Task: estimate the rev-vdW-DF2 result for NbMo2Se4Te2 in P3m1, #156.
Answer: formation energy per atom -0.58 eV atom⁻¹

Task: estimate the MACE-MPA-0 (machine-learned potential) result for ordered MnP0.25As0.75 in Pm, #6.
Answer: formation energy per atom -0.38 eV atom⁻¹

Q: What does DFT-r2SCAN give for ZrAuSn in Pnma, #62?
A: The formation energy per atom is -0.49 eV atom⁻¹.

Q: What does DFT-r2SCAN give for UCu2Si2 in I4/mmm?
A: The formation energy per atom is -0.43 eV atom⁻¹.

Q: What does WC give for CsFeF6 in R-3, #148?
A: The formation energy per atom is -2.14 eV atom⁻¹.

Task: estimate the DFT-r2SCAN result for Zr6CuAuAl4 in I4/mmm, #139.
Answer: formation energy per atom -0.45 eV atom⁻¹

Q: What does DFT-r2SCAN give for La3Pb7 in Cmmm?
A: The formation energy per atom is -0.60 eV atom⁻¹.

Task: estimate the DFT (LDA) result for SrCr2O5 in P21/m (remark: doubtful: it includes the strain energy of another functional's geometry).
Answer: formation energy per atom -2.54 eV atom⁻¹